Calculated properties

| crystal | case | functional | remark | result |
|---|---|---|---|---|
| a-HfO2 (6.7 OH/nm²) | reaction C2H3O2* + H2O → AcOH + OH* at a full inhibitor layer of acetic acid (bound by AcOH + OH* → C2H3O2* + H2O; 6.7 per nm²), surface cell area 1.19 nm², p = 10 Pa | transition-state theory on optB88-vdW//r2SCAN+rVV10 | r2SCAN+rVV10 missed its lab check on layers' densities and losses; a lower path may exist; an unconfirmed saddle; one patch of a glass that a learned potential made; the loss may only thin the layer; the top comes before the co-reactant splits; with estimated vibrations | log10 of the site-normalized net reaction rate in s⁻¹ at 150 °C, with competing channels neglected -5.6; log10 of the site-normalized net reaction rate in s⁻¹ at 250 °C, with competing channels neglected -3.6; log10 of the site-normalized net reaction rate in s⁻¹ at 350 °C, with competing channels neglected -2.3; log10 of the site-normalized net reaction rate in s⁻¹ at 450 °C, with competing channels neglected -1.5 |
| bare W(110) surface | reaction C4H9S* + NH3 → BuSH + NH2* at a full inhibitor layer of butanethiol (bound by BuSH → C4H9S* + ½ H2; 6.1 per nm²), surface cell area 1.48 nm², p = 10 Pa | transition-state theory on r2SCAN+rVV10 | this method missed its lab check on layers' densities and losses; includes a rearrangement of the surface | Arrhenius activation energy of the reaction from the adsorbed state at 250 °C 1.18 eV; log₁₀ of the Arrhenius prefactor for the surface reaction starting from the adsorbed state, in s⁻¹, at 250 °C 13.1; log10 of the first-order rate constant for reaction of the adsorbed species, in s⁻¹, at 250 °C 1.7 |
| bare Ta(110) vs. a-SiO2 (4.1 OH/nm²) | initial uptake of tricarbonyl(trimethylenemethane)ruthenium with no inhibitor, precursor gas at 10 Pa | transition-state theory on optB88-vdW//r2SCAN+rVV10 (no better than guessing on published processes) | r2SCAN+rVV10 missed its lab check on sticking probabilities; first steps on ideal surfaces, not a film's selectivity; one patch of a glass that a learned potential made; the reference surface relaxed to a lower form; the slab has a lower form; this approach missed its lab check on selectivity; uptake on Ta(110) may be too high | orders of magnitude by which uptake on Ta(110) is faster than on SiO2 at 150 °C 4.6 |
| a-MoO3 surface (4.1 OH nm⁻²) representing the native oxide of molybdenum | MoO2Cl2 adsorbed on a full inhibitor layer of acetic acid (bound by AcOH + OH* → C2H3O2* + H2O; 4.1 per nm²), surface cell area 1.46 nm², p = 10 Pa | transition-state theory on r2SCAN+rVV10 | not checked against measurements; a structure isn't fully relaxed; one patch of a glass that a learned potential made; the reference layer relaxed to a lower form; with estimated vibrations | log10 of the equilibrium fractional coverage of the molecular (non-dissociated) precursor state at 400 °C, ignoring its reactions -8.4 |
| bare TiN(100) surface | reaction C5H13O2Si* + H2O → C5H14O3Si + H* at a full inhibitor layer of trimethoxy(propyl)silane (bound by Si(nPr)(OMe)3 → SiC5H13O2* + CH3O*; 1.7 per nm²), lateral cell area: 1.78 nm² | RPBE//r2SCAN+rVV10 | r2SCAN+rVV10 missed its lab check on layers' densities and losses; other bonds change too | Ea from the adsorbed state 1.18 eV; TS energy relative to separated reactants 1.02 eV; reaction energy to the fully separated products, referenced to the separated reactants -1.48 eV |
| bare Cu(111) surface | reaction [C6H6N]* + SiH(NMe2)3 → NMe2* + [C6H6N]SiH(NMe2)2 (SiH(NMe2)3 = tris(dimethylamino)silane) at a full inhibitor layer of aniline (bound by aniline → C6H6N* + ½ H2; 5.4 per nm²), less one molecule per cell,, surface cell area 1.48 nm², p = 10 Pa | transition-state theory on rev-vdW-DF2//r2SCAN+rVV10 | not checked against measurements; a lower path may exist; a surface atom is drawn up, over an unknown barrier; an inhibitor lifts off the surface, over an unknown barrier; from a constrained structure, not a true saddle; the final products' energy is unknown; with estimated vibrations | log10 of the site-normalized net reaction rate in s⁻¹ at 150 °C, with competing channels neglected -46.5; log10 of the site-normalized net reaction rate in s⁻¹ at 250 °C, with competing channels neglected -38.0; log10 of the site-normalized net reaction rate in s⁻¹ at 350 °C, with competing channels neglected -32.3 |
| θ-TaN(0001) bearing a full NH overlayer in the N sites of the following layer | reaction N-H* + MoO2Cl2 → N-MoO2Cl* + HCl, lateral cell area: 0.89 nm² | r2SCAN+rVV10 | a structure isn't fully relaxed | length of the new Mo-N bond in the product 1.88 Å |
| model ruthenium native oxide, disordered RuO2 on Ru(0001), OH density 3.8 per nm² | bis(ethylcyclopentadienyl)ruthenium adsorbed on a full inhibitor layer of pyridine (bound by pyridine → pyridine*; 1.9 per nm²), surface cell area 1.57 nm², p = 10 Pa | transition-state theory on rev-vdW-DF2//r2SCAN+rVV10 | not checked against measurements; its electronic state is in doubt; one patch of a glass that a learned potential made; the reference layer relaxed to a lower form; with estimated vibrations | log10 of the equilibrium fractional coverage of the molecular (non-dissociated) precursor state at 250 °C, ignoring its reactions -6.1 |
| bare Pt(111) surface | reaction C5H4N* + H2 → pyridine + H* at a full inhibitor layer of pyridine (bound by pyridine → C5H4N* + ½ H2; 4.2 per nm²), lateral cell area: 1.67 nm² | r2SCAN+rVV10 | this method missed its lab check on layers' densities and losses | Ea from the adsorbed state 0.37 eV; TS energy relative to separated reactants 0.32 eV; maximum barrier from a local minimum on the reaction path 0.62 eV; ΔE, separated reactants → adsorbed products -0.38 eV; reaction energy to the fully separated products, referenced to the separated reactants 0.77 eV; reaction energy between isolated reactants and isolated products, surface annealed 0.66 eV |
| amorphous Si3N4 with 4.3 NH2 and 4.3 NH per nm² | reaction [C2H4S2]H* + Ru(EtCp)2 → [C2H4S2]Ru(EtCp)* + EtCpH (Ru(EtCp)2 = bis(ethylcyclopentadienyl)ruthenium) at a full inhibitor layer of 1,2-ethanedithiol (bound by ethanedithiol + NH2* → C2H5S2* + NH3; 3.4 per nm²), less one molecule per cell,, 1.16 nm² cell, gas at 10 Pa | transition-state theory on r2SCAN+rVV10 | not checked against measurements; a lower path may exist; its edge-sharing tetrahedra may be unusually reactive; one patch of a glass that a learned potential made; the reference layer relaxed to a lower form; the slab has a lower form; with estimated vibrations | Arrhenius activation energy of the reaction from the adsorbed state at 250 °C 1.59 eV; log₁₀ of the Arrhenius prefactor for the surface reaction starting from the adsorbed state, in s⁻¹, at 250 °C 13.8; log10 of the first-order rate constant for reaction of the adsorbed species, in s⁻¹, at 250 °C -1.4; log kb (base 10, backward reaction, s⁻¹) at 250 °C 3.8; log10 of the site-normalized forward reaction rate in s⁻¹ at 250 °C, treating the reaction as irreversible -8.6 |
| bare NiSi(010) slab cut from the Pnma cell with b as its shortest edge | reaction [C4H9S]* + Ru(tmm)(CO)3 → [C4H9S]Ru(tmm)(CO)2* + CO (Ru(tmm)(CO)3 = tricarbonyl(trimethylenemethane)ruthenium) at a full inhibitor layer of butanethiol (bound by BuSH → C4H9S* + H*; 4.4 per nm²), lateral cell area: 1.13 nm² | r2SCAN+rVV10 | not checked against measurements; a higher saddle may lie on the way; from a constrained structure, not a true saddle; the slab has a lower form | TS energy relative to separated reactants 2.19 eV; Ea from the adsorbed state 2.78 eV |
| rutile SnO2(110) bearing 4.7 on-top (terminal) OH and 4.7 bridging OH per square nanometre | reaction O-H* + MoO2Cl2 → O-MoOCl2(OH)*, lateral cell area: 1.29 nm² | r2SCAN+rVV10 | other bonds change too; sensitive to the slab's thickness | transition-state Bader charge of the reacting H atom 0.67 e; transition-state Bader charge of the reacting Mo atom 2.61 e |
| silicon (100)-(2×1) surface in which every dimer carries one NH2 group and one hydrogen atom (NH2 always on the same side of the row) | reaction N-H* + Hf(MeCp)2Me(OMe) → N-Hf(MeCp)2(OMe)* + CH4 (Hf(MeCp)2Me(OMe) = methoxo(methyl)bis(methylcyclopentadienyl)hafnium), surface cell area 1.18 nm², p = 10 Pa | transition-state theory on rev-vdW-DF2//r2SCAN+rVV10 | this method missed its lab check on sticking probabilities | log kb (base 10, backward reaction, s⁻¹) at 250 °C -7.3; log10 of the reaction probability per surface collision at 250 °C -11.4 |
| H/Ge(100)-(2×1) at one H per dimer atom | reaction Ge-H* + MoOCl4 → Ge-MoOCl3* + HCl, surface cell area 1.28 nm², p = 10 Pa | transition-state theory on r2SCAN+rVV10 | this method missed its lab check on sticking probabilities; an electron probably moves on adsorption; the path was followed in a higher electronic state; with estimated vibrations | log10 of the site-normalized net reaction rate in s⁻¹ at 150 °C, with competing channels neglected -0.7; log10 of the site-normalized net reaction rate in s⁻¹ at 250 °C, with competing channels neglected -0.6; log10 of the site-normalized net reaction rate in s⁻¹ at 350 °C, with competing channels neglected -0.5; log10 of the site-normalized net reaction rate in s⁻¹ at 450 °C, with competing channels neglected -0.4 |
| hydroxylated m-ZrO2(-111) with 4.5 bridging OH/nm² | reaction O-H* + Zr(NMe2)4 → O-Zr(NMe2)3* + HNMe2 (Zr(NMe2)4 = tetrakis(dimethylamido)zirconium) at a full inhibitor layer of aniline (bound by aniline + OH* → C6H6N* + H2O; 2.3 per nm²), less one molecule per cell,, lateral cell area: 1.33 nm² | r2SCAN+rVV10 | other bonds change too | transition-state Bader charge of the reacting H atom 0.55 e; transition-state Bader charge of the reacting Zr atom 2.55 e; transition-state Bader charge of the reacting N atom -1.24 e |
| methylated amorphous SiO2 (a model of SiOCH), with 2.8 Si-CH3 and 1.4 OH per nm², carrying the product of O-H* + CoCp2 → O-Co(C5H5)* + CpH | reaction Co(C5H5)* + H2 → CoH* + CpH, surface cell area 1.45 nm², p = 10 Pa | transition-state theory on rev-vdW-DF2//r2SCAN+rVV10 | not checked against measurements; one patch of a glass that a learned potential made; the precursor's own reaction is doubtful; the slab may have a lower form | −kB d ln k_des/d(1/T) of the gaseous product at 250 °C 2.02 eV; lg(k_des/s⁻¹) for gaseous product desorption, T = 250 °C -1.2 |